At the PBEsol ΔSCF on r2SCAN+rVV10 geometries level, a Zr atom (in C9H24N3Zr; bonded to 3 N, and to 3 O of the surface) of the adsorbed product of the step O-H* + Zr(NEtMe)4 → O-Zr(NEtMe)3* + HNEtMe on OH-terminated m-ZrO2(001) (7.5 bridging OH nm⁻²) (surface concentration Γ = 0.93 nm⁻²) (remark: not checked against measurements; the product may have lower forms; less sure for a transition metal in a compound) shows a core-level Zr 3d5/2 binding-energy shift (relative to Zr bonded to 4 N in gaseous Zr(NEtMe)4) of 0.47 eV.